Hf₃Cu intermetallic [P4/mmm] | AM05 | average volume per atom 19 A^3/atom
Ca2N2Br [C2/c], -1% biaxial strain in the (010) plane | r2SCAN | average volume per atom 18 A^3/atom
ZrPdSi (zirconium palladium silicide) [Pnma] | HSE06 | average volume per atom 16 A^3/atom
Sb₄Se₃ [R-3m], biaxially strained by +3% in the (0001) plane | r²SCAN+D3(BJ) | average volume per atom 29 A^3/atom